DFT results

DFT (r2SCAN) gives NiAs-type SnCu (+2% biaxial strain in the (0001) plane, other dimensions held) a density of electronic states g(E) within roughly 0.2 eV on either side of the Fermi level of 0.326 states/eV per atom, a ⟨vF⟩ of 11.92 10⁵ m/s, an E_strained − E_unstrained of 9.459 meV atom⁻¹ and a direction-averaged in-plane stress σip (positive for tension) of 3.819 GPa.